Calculated properties

Within hybrid DFT (HSE06), In substituting for Zn in Zn2Sn2PSb3 [C2] (1 in 8) (remark: doubtful: it includes the strain energy of another functional's geometry) is found to have a substitution energy of 0.72 eV.